{"compound": "a (110) superlattice of rock-salt SrO and BaO", "system": "2 and 2 cation planes in turn, stress-free", "method": "r²SCAN+rVV10", "remark": "not checked against measurements", "energy relative to 0.5 rock-salt SrO + 0.5 rock-salt BaO [meV per formula unit]": 44.4}